First-principles data

Task: estimate the LAK on r2SCAN geometries result for an In atom (bonded to 6 O; 3.32 Å from the defect) at interstitial H (charge -1; as H on metal; nearest metals Ga at 1.8 Å, In at 1.9 Å, Ga at 2.5 Å, Ga at 2.9 Å and Ga at 3.1 Å) in amorphous oxide of In and Ga in the atomic ratio 2:1 (remark: such values missed their lab check, which had only other elements; a learned potential made the glass; usually not the lowest form at this charge).
Answer: quadrupole coupling C_Q of ¹¹⁵In -272 MHz

Task: estimate the LAK on r2SCAN geometries result for an In atom (bonded to 5 O; 3.86 Å from the defect) at an O vacancy with one H 2.0 Å away (charge -1; as H on metal; the missing O was bonded to 3 In; the metals nearest to the vacant site are In at 1.7 Å, In at 1.7 Å, In at 2.2 Å, Ga at 3.6 Å and Ga at 3.6 Å) in amorphous indium gallium zinc oxide with an atomic ratio of In:Ga:Zn = 3:1:2 (remark: such values missed their lab check, which had only other elements; a learned potential made the glass; metals trap two of the electrons, and in HSE06 such forms are almost never as stable as charge +1).
Answer: quadrupole coupling C_Q of ¹¹⁵In 238 MHz